Calculated properties

3C-carborundum, In atom occupying a C lattice site, charge +1, 2 unpaired electrons
functional: r2SCAN
remark: rough, as its electronic state depends on the k-points
on-site spring constant k_min of indium in the most compliant direction: 15.7 eV/Å²
intermediate principal on-site spring constant k_mid of indium: 15.7 eV/Å²
largest eigenvalue of the on-site force-constant matrix of In: 24.4 eV/Å²